1. clean (0001) facet of Ru, reaction [C5H7O2]* + Ru(chd)(CO)3 → [C5H7O2]Ru(chd)(CO)2* + CO (Ru(chd)(CO)3 = tricarbonyl(1,3-cyclohexadiene)ruthenium) at a full inhibitor layer of acetylacetone (enol) (bound by Hacac → C5H7O2* + ½ H2; 2.5 per nm²), less one molecule per cell,, supercell area 1.57 nm², p_gas = 10 Pa: transition-state theory on r²SCAN+rVV10 (remark: not checked against measurements; an unconfirmed saddle; the product can fall back, so it assumes a further step that takes 1 s; with estimated vibrations) log10(net TOF / s⁻¹) at 150 °C, without competing reactions -23.2, log10(net TOF / s⁻¹) at 250 °C, without competing reactions -18.7, log10(net TOF / s⁻¹) at 350 °C, without competing reactions -14.3
2. amorphous SiO2 with 4.1 OH per nm², reaction O-H* + SiH3(NiPr2) → O-SiH2(NiPr2)* + H2 (SiH3(NiPr2) = (diisopropylamino)silane), 1.45 nm² cell, gas at 10 Pa: transition-state theory on r²SCAN+rVV10 (remark: this method missed its lab check on sticking probabilities; one patch of a glass that a learned potential made; the adsorbed and transition states count from slightly different forms of the surface; the slab has a lower form; with estimated vibrations) log10(net TOF / s⁻¹) at 150 °C, without competing reactions -10.7, log10(net TOF / s⁻¹) at 250 °C, without competing reactions -9.2, log10(net TOF / s⁻¹) at 350 °C, without competing reactions -8.2, log10(net TOF / s⁻¹) at 450 °C, without competing reactions -7.4
3. amorphous Si3N4 with 4.3 NH2 and 4.3 NH per nm², carrying the product of Mo(cht)(CO)3 → Mo(cht)(CO)2* + CO, reaction Mo(cht)(CO)2* + H2 → MoH(CO)2(cht·H)*, 1.16 nm² cell, gas at 10 Pa: transition-state theory on rev-vdW-DF2//r²SCAN+rVV10 (remark: not checked against measurements; a lower path may exist; its edge-sharing tetrahedra may be unusually reactive; one patch of a glass that a learned potential made; the product can fall back, so it assumes a further step that takes 1 s; the slab has a lower form) log10(net TOF / s⁻¹) at 150 °C, without competing reactions -17.7, log10(net TOF / s⁻¹) at 250 °C, without competing reactions -16.4, log10(net TOF / s⁻¹) at 350 °C, without competing reactions -15.5, log10(net TOF / s⁻¹) at 450 °C, without competing reactions -14.9
4. clean (110) facet of W, reaction MoOF4 → MoF4* + O* at a full inhibitor layer of aniline (bound by aniline → C6H6N* + ½ H2; 2.0 per nm²), less one molecule per cell,, supercell area 1.48 nm², p_gas = 10 Pa: transition-state theory on rev-vdW-DF2//r²SCAN+rVV10 (remark: not checked against measurements; with estimated vibrations) log10(net TOF / s⁻¹) at 250 °C, without competing reactions 4.2, log10(net TOF / s⁻¹) at 400 °C, without competing reactions 4.1, log10(net TOF / s⁻¹) at 550 °C, without competing reactions 3.9
5. amorphous Al2O3 with 7.2 OH/nm², reaction BuPO3H2 → O2P(OH)Bu* + H* (by O-H scission; BuPO3H2 = butylphosphonic acid), supercell area 1.11 nm², p_gas = 10 Pa: transition-state theory on optB88-vdW//r²SCAN+rVV10 (remark: r2SCAN+rVV10 missed its lab check on sticking probabilities; one patch of a glass that a learned potential made; other bonds change too; the product can fall back, so it assumes a further step that takes 1 s; the slab has a lower form; with estimated vibrations) log10(net TOF / s⁻¹) at 150 °C, without competing reactions -1.7, log10(net TOF / s⁻¹) at 250 °C, without competing reactions -1.0, log10(net TOF / s⁻¹) at 350 °C, without competing reactions -0.5, log10(net TOF / s⁻¹) at 450 °C, without competing reactions -0.4
6. amorphous HfO2 with 6.7 OH/nm², reaction toluidine → toluidine* (which only swaps a proton with the surface; toluidine = p-toluidine), supercell area 1.19 nm², p_gas = 10 Pa: transition-state theory on ωB97M-V//r²SCAN+rVV10 (remark: r2SCAN+rVV10 missed its lab check on sticking probabilities; one patch of a glass that a learned potential made; other bonds change too; the product can fall back, so it assumes a further step that takes 1 s; the step only swaps a proton, and leaves the molecule whole) log10(net TOF / s⁻¹) at 150 °C, without competing reactions -1.5, log10(net TOF / s⁻¹) at 250 °C, without competing reactions -0.2, log10(net TOF / s⁻¹) at 350 °C, without competing reactions -2.1, log10(net TOF / s⁻¹) at 450 °C, without competing reactions -3.8